formula, system, theory, remark, result
(101)-oriented alpha-cristobalite SiO2 with 4.9 Q3 Si-OH surface sites per nm², "band of the bend of OH bonded to Hf and Si (one mode per cell) at the reacting site after the step O-H* + HfBr4 → O-HfBr3* + HBr, 1.6 nm² supercell", r2SCAN+rVV10, such values missed their lab check in r2SCAN+rVV10; the product may have lower forms, wave number (harmonic) 1151 cm^-1; harmonic wavenumber ν̃ of the deuterated analogue (D instead of H) 873 cm^-1
Si(110) surface with all other sites capped by H, "band of the bend of SiH bonded to Si (mixed with the bend of SiH bonded to three Si; one mode per cell) at the reacting site after the step SiH3* → SiH* + H2(g) (at two bonded surface atoms (Si-SiH3 and Si-H)), 1.3 nm² supercell", DFT (PBEsol), the product may have lower forms, wave number (harmonic) 584 cm^-1